Q: What does r2SCAN give for LiEuP3O9 (P-1)?
A: The average net Bader charge per Li atom is 0.92 e, the average net Bader charge per Eu atom is 1.69 e, the average net Bader charge per P atom is 3.87 e and the average net Bader charge per O atom is -1.58 e.

Q: What does r2SCAN give for tetragonal Ca₅AgSn₄ (P4/mmm)?
A: The average net Bader charge per Ca atom is 1.32 e, the average net Bader charge per Ag atom is -1.24 e and the average net Bader charge per Sn atom is -1.35 e.

Q: What does r2SCAN give for triclinic Na₂SnSi₂O₇ (P1̄)?
A: The average net Bader charge per Na atom is 0.89 e, the average net Bader charge per Sn atom is 2.71 e, the average net Bader charge per Si atom is 3.32 e and the average net Bader charge per O atom is -1.59 e.

Q: What does r2SCAN+rVV10 give for triclinic V₂P₄S₁₃ (P1̄)?
A: The average net Bader charge per V atom is 1.53 e, the average net Bader charge per P atom is 1.57 e and the average net Bader charge per S atom is -0.72 e.

Task: estimate the r2SCAN+U result for monoclinic Mn₄Ta₂O₉ (Cc).
Answer: average net Bader charge per Mn atom 1.55 e, average net Bader charge per Ta atom 2.98 e and average net Bader charge per O atom -1.35 e

Q: What does r2SCAN give for orthorhombic Ca₆Au₅ (Immm)?
A: The average net Bader charge per Ca atom is 1.36 e and the average net Bader charge per Au atom is -1.63 e.

Task: estimate the r2SCAN+rVV10 result for YOBr (P4/nmm).
Answer: average net Bader charge per Y atom 2.19 e, average net Bader charge per O atom -1.41 e and average net Bader charge per Br atom -0.78 e

Task: estimate the r2SCAN result for orthorhombic LaCuZn (Pmma).
Answer: average net Bader charge per La atom 1.37 e, average net Bader charge per Cu atom -0.77 e and average net Bader charge per Zn atom -0.60 e